First-principles data

an SnS-type monolayer of SnTe in its polar form (doped by two symmetric gates, carriers at 300 K, atoms held fixed) was studied in r2SCAN+rVV10 (remark: not checked against measurements; rough if the carriers fill a light pocket), where its Fermi level minus the valence band maximum with 10×10¹³ holes per cm² equals -464 meV, its Fermi level minus the valence band maximum with 3×10¹³ holes per cm² equals -251 meV, its Fermi level minus the valence band maximum with 1×10¹³ holes per cm² equals -141 meV, its Fermi level minus the conduction band minimum with 1×10¹³ electrons per cm² equals 14 meV and its Fermi level minus the conduction band minimum with 3×10¹³ electrons per cm² equals 66 meV.
Within PBEsol with spin-orbit coupling, an NbOI2-type monolayer of NbOCl2 in its polar form (doped by two symmetric gates, carriers at 300 K, atoms held fixed) (remark: not checked against measurements; rough if the carriers fill a light pocket) is found to have a Fermi level minus the valence band maximum with 10×10¹³ holes per cm² of 6 meV, a Fermi level minus the valence band maximum with 3×10¹³ holes per cm² of 34 meV, a Fermi level minus the valence band maximum with 1×10¹³ holes per cm² of 62 meV, a Fermi level minus the conduction band minimum with 1×10¹³ electrons per cm² of 17 meV and a Fermi level minus the conduction band minimum with 3×10¹³ electrons per cm² of 75 meV.
Within PBEsol, an α-In2Se3-type monolayer of In2S3 in its polar form (the polar form is taken with its fourfold metal below and sixfold above, doped by two symmetric gates, carriers at 300 K, atoms held fixed) (remark: not checked against measurements; rough if the carriers fill a light pocket) is found to have a Fermi level minus the valence band maximum with 10×10¹³ holes per cm² of -23 meV, a Fermi level minus the valence band maximum with 3×10¹³ holes per cm² of 20 meV, a Fermi level minus the valence band maximum with 1×10¹³ holes per cm² of 52 meV, a Fermi level minus the conduction band minimum with 1×10¹³ electrons per cm² of 87 meV and a Fermi level minus the conduction band minimum with 3×10¹³ electrons per cm² of 264 meV.